Simulation summary

Formula, Symmetry, System, Theory, Remark, Result
Sr₃B₆O₁₁F₂, P2₁, -, r²SCAN, signs depend on the cell's orientation, ions' part of the Pockels coefficient (r22) -0.67 pm/V; ions' part of the Pockels coefficient (r61) 0.32 pm/V; ions' part of the Pockels coefficient (r12) 0.22 pm/V; ions' part of the Pockels coefficient (r41) 0.09 pm/V; ions' part of the Pockels coefficient (r63) 0.07 pm/V; ions' part of the Pockels coefficient (r52) 0.02 pm/V
AgBiO2, P21/m, -, r2SCAN and r2SCAN+rVV10, -, electronic permittivity 5.92; ionic permittivity 15.5; refractive index 2.43; birefringence 0.231; reflectance below the gap 0.174; electronic polarisability 10.3 Å³ per formula unit
SmMgIn, P6̄2m, mobile holes (h⁺), r2SCAN with spin–orbit coupling, "The undoped crystal's own electrons and holes change the coefficient by 10 μV/K or more up to 10²⁰ per cm³ at 300 K, up to 10²¹ at 600 K and up to 10²¹ at 900 K, and the second set's often at heavier doping and lower temperature too. Those values, of which some even have their sign reversed, hang on the overlap, and on giving electrons and holes the same relaxation time. r2SCAN can close a real gap. In the DFT code and without spin-orbit coupling, HSE06 gives these bands no gap", highest power factor over relaxation time (300 K) 2.2 ×10¹⁰ W/(m K² s); highest power factor over relaxation time (600 K) 7.4 ×10¹⁰ W/(m K² s); highest power factor over relaxation time (900 K) 8.9 ×10¹⁰ W/(m K² s)
Mg₂Mn₃O₈, C2/m, -, r2SCAN+U and HSE06, -, static permittivity 12.7
mullite-type LaMn₂O₅, -, T/K = 300, r2SCAN+U, -, lattice thermal conductivity within one 100 nm grain (a) 4.2 W/(m K); lattice thermal conductivity within one 100 nm grain (b) 6.1 W/(m K); lattice thermal conductivity within one 100 nm grain (c) 7.1 W/(m K)
AlSiTe, R3̄m, T/K = 600, r2SCAN+rVV10, -, lattice thermal conductivity within one 100 nm grain (a) 8.8 W/(m K); lattice thermal conductivity within one 100 nm grain (b) 8.8 W/(m K); lattice thermal conductivity within one 100 nm grain (c) 0.60 W/(m K)
Rb₂O₂, Immm, -, r²SCAN, -, mean on site force constant (Rb) 51 N/m; mean on site force constant (O) 144 N/m
CsNbO3, P21/c, at 600 K, r²SCAN, -, median free path (heat carriers) 1.2 nm; median speed (heat carriers) 1.4 km/s; median lifetime (heat carriers) 1.6 ps
Sb₂Se₂S, R3m, -, r2SCAN+rVV10 and r2SCAN, signs depend on the cell's orientation, piezoelectric stress coefficient (e15) -0.25 C/m²; piezoelectric stress coefficient (e22) 1.67 C/m²; piezoelectric stress coefficient (e31) -0.11 C/m²; piezoelectric stress coefficient (e33) -0.31 C/m²
PtGeTe, P2₁3, -, r²SCAN, -, nearest neighbours (Pt–Ge) 2.54 Å; nearest neighbours (Ge–Te) 2.67 Å
SrYCuSe₃, Cmcm, -, r²SCAN, -, mean longitudinal polar phonon 24 meV
NaLa(SO₄)₂·H₂O, P3₁21, -, r²SCAN, -, powder d 0.01 pm/V; largest d with pump and harmonic polarised alike 0.01 pm/V; Miller ratio 0.001 pm/V
WCo₃, Pmmn, -, r²SCAN, -, vibrational free energy (50 K) 37 meV/atom; vibrational free energy (100 K) 35 meV/atom; vibrational free energy (200 K) 20 meV/atom; vibrational free energy (298 K) -4 meV/atom; vibrational free energy (600 K) -122 meV/atom; vibrational free energy (1000 K) -337 meV/atom
Bi₂FePd₃O₈, P1̄, T/K = 600, r2SCAN+U, -, frequency below which heat is carried (50%) 49 cm-1; frequency below which heat is carried (90%) 222 cm-1
AgAlSi3O8, P-1, -, r²SCAN, -, rms displacement along one axis at 0 K (Ag) 0.054 Å; rms displacement along one axis at 0 K (Al) 0.045 Å; rms displacement along one axis at 0 K (Si) 0.043 Å; rms displacement along one axis at 0 K (O) 0.062 Å
MnMoTeO₆, P2₁2₁2, -, r2SCAN+U+rVV10 and HSE06, signs depend on the cell's orientation, piezoelectric stress coefficient (e14) -0.14 C/m²; piezoelectric stress coefficient (e25) -0.36 C/m²; piezoelectric stress coefficient (e36) -0.10 C/m²